DFT results

formula; case; method; remark; core-level In 3d binding-energy shift (relative to its element's mean in the defect-free film) [eV]
am-InGaZnO₄; "In atom (neighbours O at 2.10, 2.12, 2.16, 2.19, 2.22 and 2.39 Å; nearest metal In at 3.21 Å), defect-free, melt-quenched sample 2"; r2SCAN ΔSCF; "not checked against measurements; a learned potential made the glass"; -0.11